| formula | case | theory | remark | result |
|---|---|---|---|---|
| the gas-phase protolysis SiCl(CH3)(OH)2 + H2O → SiCl(OH)3 + CH4 | - | ωB97X-D3(BJ) | - | Si-O distance (new bond in the first product) 1.62 Å; Si-O Mayer bond order (new bond in the first product) 1.29; Hirshfeld charge on the Si in the first product 0.52 e; H-C distance (new bond in the second product) 1.10 Å; H-C Mayer bond order (new bond in the second product) 1.00 |
| reaction HI* → H* + I* on Ru(0001) precovered with 0.6 cymene per nm² | 1.59 nm² cell, cymene: p-cymene | harmonic transition-state theory on optB88-vdW//rev-vdW-DF2 | the same calculation in rev-vdW-DF2 missed its lab check on clean surfaces' barriers; an adsorbed state may be short-lived; the path may rise further; only an estimate, as no saddle converged | log10 of the forward rate constant in s⁻¹ (200 °C) 11.1; log10 of the forward rate constant in s⁻¹ (300 °C) 11.4; log10 of the forward rate constant in s⁻¹ (400 °C) 11.7 |